LDA gives the point defect Bi_Sn in trigonal SnGe2 (P-3m1) (1 in 8) an average DOS within approximately ±0.4 eV of the Fermi level of 0.195 states/eV per atom.
PBE predicts that the (100) surface of Nb4CN2 (I4/mmm) (4.4 Å film) has a work function of 3.31 eV.
optB88-vdW gives the point defect Bi_Se in a sheet of TiSSe (1 in 12) (remark: doubtful: it includes the strain energy of another functional's geometry) a substitution energy of 1.66 eV.
WC gives the (0001) surface of Fe3Sn (P63/mmc) (6.4 Å film) a net magnetic moment μ of 1.73 Bohr magnetons per atom.
PBEsol gives hexagonal Ba2SrCl6 (P-62m) a V/N of 26.8 Å³/atom.
PET-OMat-S (machine-learned potential) predicts that tetragonal MnFe2Ni (P4/mmm) has a V/N of 11.1 Å³/atom.
Measurements on HfTiO4 (orthorhombic, Pbcn) find an optical gap of 3.42 eV (film, as deposited, indirect allowed transition, XPS Hf:Ti 0.48:0.52, optical absorption). HSE06 gives tetragonal hafnium titanate (I41md) a calculated band-gap energy of 3.96 eV.
Measurements on Al2O3 (phase not stated) find an electron affinity of 1 eV. LDA gives a (100) slab of theta-alumina (5.8 Å film) an electron affinity of 3.17 eV.
PBEsol gives the (100) surface of ZrPtGe2 (Pmn21) (4.1 Å film) a work function of 4.54 eV.
Measurements on CdS (P63mc) find an electron affinity of 4.5 eV (approximate value). PW91 gives a (110) slab of hawleyite (cadmium sulfide) (4.2 Å film) an electron affinity of 3.92 eV.
PBE predicts that a (0001) slab of hexagonal tantalum digermanide (P6222) (9.0 Å film) (remark: doubtful: it includes the strain energy of another functional's geometry) has an E_surf of 1.72 J/m2.
PET-MAD-S 1.6 (machine-learned potential) predicts that WGeSi (Cmcm) (remark: without LO-TO splitting) has a highest phonon wavenumber at q = 0 (without LO–TO splitting) of 373 1/cm.
PET-MAD-S 1.6 (machine-learned potential) predicts that HfTiN2 (P-6m2) has a V/N of 10.5 Å³/atom.
PBEsol gives the point defect Sc_Hf (site 1 of 2) in orthorhombic Hf3ZrO8 (Pmm2) (1 in 6) (remark: doubtful) a substitution energy of 2.72 eV.
SevenNet-0 (machine-learned potential) predicts that a (100) slab of orthorhombic perovskite strontium hafnate (Pnma) (5.8 Å film) has an E_surf of 1.03 J/m2.
PBEsol gives tetragonal Ta2VC3 (I4/mmm) a frequency of the lowest Γ-point optical mode (negative values denote imaginary frequencies) of 133.4 1/cm.